First-principles data

* NiAl2 in P-3m1: LDA (VWN) (remark: doubtful) ⟨v<sub>F</sub>⟩ 5.825 10⁵ m/s
* InAlGaN3 in Cm: PET-OMat-S+D3(BJ) (machine-learned potential) atomic volume 12.4 A^3/atom
* (100)-oriented tetragonal zirconium trialuminide surface, 6.0 Å film: PBEsol average nearest-neighbor distance ⟨d<sub>NN</sub>⟩ 2.819 Å, film thickness (nucleus to nucleus) 4.177 Å, smallest interatomic separation 2.786 Å
* BeBr2 in Ibam, neutral Br vacancy, 30-atom cell: r2SCAN calculated largest eigenvalue gap in the neighborhood of the Fermi level 2.240 eV, calculated energy separation between the highest filled and lowest empty states 2.240 eV
* Ge1 Sb2 Se4 in R3m: rev-vdW-DF2 (remark: doubtful: the gap is so narrow that the bands may be inverted) directionally averaged hole effective mass (harmonic mean) 0.173 m₀
* NbWS3Te in P3m1, under +0.8% of biaxial strain in the (0001) plane (on the ordered crystal's own axes): rev-vdW-DF2 lattice parameter a 3.338 Å, c 12.54 Å
* (001)-oriented B20 manganese monosilicide surface, 4.5 Å film: PBE average nearest-neighbor distance ⟨d<sub>NN</sub>⟩ 2.362 Å, film thickness (nucleus to nucleus) 3.032 Å, smallest interatomic separation 2.330 Å
* Li1 Ti1 in P4/nmm: PBEsol lattice parameter a 2.788 Å, c 9.268 Å, crystallographic density D<sub>x</sub> 2.527 g cm⁻³, average nearest-neighbor distance ⟨d<sub>NN</sub>⟩ 2.754 Å, avg. distance from Ti to its 12 NNs 2.888 Å
* Ba1 Hf2 O6 Sr1 in I-42m: PBE (remark: doubtful) directionally averaged hole effective mass (harmonic mean) 2.256 m₀
* AgCuS in Cmcm, (100) surface, 7.8 Å film: PBEsol conduction band minimum below the vacuum level 4.08 eV
* (100)-oriented Ge1 Pd1 Pt1 Si1 surface in Pmn2<sub>1</sub>, 5.3 Å film: PBEsol density of states within about 0.2 eV of the Fermi energy 0.454 states/eV per atom
* (110)-oriented full-Heusler Co<sub>2</sub>MnGa surface, 4.0 Å film: PBEsol surface energy σ 2.43 J/m²